Simulation summary

At the B3LYP-D4/C-PCM level, the intermediate in the aqueous cleavage of the Si-H bond of SiH(SiH3)2-H (a cluster model of silicon) by HF2⁻ (3 further explicit waters, etchant at 1 mol/L, associative path; at this point: adduct) shows a Si–H(leaving group) distance of 1.492 Å, a d(Si–F) of the new bond of 1.928 Å and an entering group–reaction centre–leaving group bond angle of 86 °.